Computed values

At the TPSS level, antimony-site germanium (Ge_Sb) (site 4 of 4) in monoclinic CdIn₄Sb₄S (space group Cm) (substitution level 1/12) (remark: doubtful: it includes the strain energy of another functional's geometry) shows a ΔE_sub of 0.94 eV.
At the r2SCAN+SOC level, Cu substituting for Ag in Pd5Au2Ag (space group Pbam) (1 in 4) (remark: doubtful: it includes the strain energy of another functional's geometry) shows a ΔE_sub of -0.01 eV.
At the rev-vdW-DF2 level, Ta substituting for Zr in Zr2PdAl (space group P4/mmm) (1 in 16) (remark: doubtful: it includes the strain energy of another functional's geometry) shows a ΔE_sub of 0.72 eV.
At the BEEF-vdW level, rhodium-site lead (Pb_Rh) in CsCl-type RhIn (substitution level 1/16) (remark: doubtful: it includes the strain energy of another functional's geometry) shows a ΔE_sub of 3.27 eV.
At the r2SCAN+SOC level, calcium-site sodium (Na_Ca) in trigonal CaYNi₂As₂ (space group P3̄m1) (substitution level 1/4) shows a ΔE_sub of 1.78 eV.
At the PET-OMat-S (machine-learned potential) level, sulfur-site bromine (Br_S) in cubic SnSSe (space group F4̄3m) (substitution level 1/16) shows a ΔE_sub of -0.55 eV.
According to r2SCAN, tin-site arsenic (As_Sn) in tetragonal Ca₂Pd₄SnSi₃ (space group P4̄m2) (substitution level 1/4) has a ΔE_sub of -0.07 eV.
At the AM05 level, Ni substituting for Ru in RuO2 (space group Pa-3) (1 in 16) (remark: doubtful: it includes the strain energy of another functional's geometry) shows a ΔE_sub of 0.94 eV.
According to r2SCAN, tellurium-site phosphorus (P_Te) (site 1 of 5) in monoclinic MgCd₅SeTe₅ (space group Pm) (substitution level 1/10) has a ΔE_sub of 1.73 eV.
According to r2SCAN+D4, selenium-site tellurium (Te_Se) (next to 2 Cd and 2 Zn) in orthorhombic CdZn₃Se₄ (space group Amm2) (substitution level 1/16) (remark: doubtful: it includes the strain energy of another functional's geometry) has a ΔE_sub of 0.85 eV.
At the PET-OMAD-S (machine-learned potential) level, Ga substituting for In (site 1 of 2) in Au12CuIn3 (space group P4/mmm) (1 in 6) shows a ΔE_sub of 0.17 eV.
At the PBEsol level, zinc-site palladium (Pd_Zn) in chalcopyrite ZnGeP₂ (space group I4̄2d) (substitution level 1/8) (remark: doubtful) shows a ΔE_sub of 0.65 eV.
At the HSE06 level, sulfur-site nitrogen (N_S) in hexagonal TiS (space group P6̄m2) (substitution level 1/18) (remark: doubtful: it includes the strain energy of another functional's geometry) shows a ΔE_sub of 1.59 eV.
At the PBEsol level, manganese-site iron (Fe_Mn) in orthorhombic MnCoO₄ (space group Imma) (substitution level 1/4) shows a ΔE_sub of 1.15 eV.
According to HSE06, Ti substituting for In (site 1 of 3) in In7Te10 (space group R32) (1 in 14) (remark: doubtful: it includes the strain energy of another functional's geometry) has a ΔE_sub of 0.48 eV.
At the LDA level, Si substituting for Al in D019 YAl3 (space group P63/mmc) (1 in 18) (remark: doubtful: it includes the strain energy of another functional's geometry) shows a ΔE_sub of -0.23 eV.